Si (silicon), Pt–H defect pair (Pt_Si–H_i), charge 0, spin 1/2, about Cs symmetry, nucleus: Si with 4 Si at 2.33 to 2.36 Å, 3.91 Å from the atom with the most spin, mean of 2 alike
functional: PBEsol on HSE06 geometries
Voronoi spin population of the atom: 0.035 electrons

GaAs (gallium arsenide), F substitutional on As (FAs), charge +1, spin 1/2, about Cs symmetry, nucleus: Ga with 4 As at 2.45 to 2.46 Å, 4.04 Å from the atom with the most spin, mean of 2 alike
functional: HSE06 hybrid DFT
remark: this charge is never the stable one
Voronoi spin population of the atom: 0.024 electrons
s-projected spin magnetization within the atom's PAW sphere: 0.006 electrons
PAW-sphere p spin population of the atom: 0.011 electrons
d-projected spin magnetization within the atom's PAW sphere: 0.003 electrons

monoclinic hafnium oxide in P2_1/c, interstitial B atom (B_i), charge -2, spin 1/2, about C1 symmetry, nucleus: Hf with 7 O at 2.05 to 2.24 Å, 4.72 Å from the atom with the most spin
functional: PBEsol on HSE06 geometries
remark: this charge is never the stable one
Voronoi spin population of the atom: 0.010 electrons

zinc-blende SiGe, Ge vacancy (VGe), an ordered alloy, charge -3, spin 1/2, about C2v symmetry, nucleus: Si with 4 Ge at 2.41 to 2.46 Å, 4.39 Å from the atom with the most spin, mean of 2 alike
functional: HSE06 hybrid DFT
remark: a lower, rearranged state exists; the state is in doubt
Voronoi spin population of the atom: 0.044 electrons
s-projected spin magnetization within the atom's PAW sphere: 0.005 electrons
PAW-sphere p spin population of the atom: 0.015 electrons
d-projected spin magnetization within the atom's PAW sphere: 0.001 electrons